Computed values

Task: estimate the DD-PBE0 on HSE06 geometries result for a Lu atom occupying a Hf lattice site neighboring an O-site vacancy (LuHf–VO) in monoclinic hafnium(IV) oxide (charge 0, spin 1/2, on the O site with 3 Hf at a mean 2.08 Å, about C1 symmetry, nucleus: Hf with 6 O at 2.04 to 2.23 Å, 3.44 Å from the atom with the most spin).
Answer: spin density integrated over the atom's Voronoi cell 0.207 electrons

Q: What does r²SCAN on HSE06 geometries give for an Al atom occupying a Si lattice site neighboring a F atom occupying a C lattice site (AlSi–FC) in 4H-carborundum (P63mc, #186) (4H polytype, charge +1, spin 1/2, on the hexagonal site of Si and the quasi-cubic site of C, about Cs symmetry, nucleus: Si with 4 C at 1.87 to 1.91 Å, 2.89 Å from the atom with the most spin, mean of 2 alike) (remark: this charge is never the stable one)?
A: The spin density integrated over the atom's Voronoi cell is 0.015 electrons.

Task: estimate the HSE06 result for an Au substitutional neighboring the Li interstitial (Au_Si–Li_i) in elemental silicon (charge +1, spin 3/2, about C3v symmetry, nucleus: Si with 4 Si at 2.34 to 2.40 Å and 1 Li at 2.45 Å, 4.02 Å from the atom with the most spin, mean of 3 alike) (remark: the ground state is unsure).
Answer: spin density integrated over the atom's Voronoi cell 0.044 electrons, atomic s spin population ρ_s (PAW sphere) 0.001 electrons, p-orbital spin population in the atom's PAW sphere 0.015 electrons and d contribution to the site's PAW-sphere spin magnetisation 0.004 electrons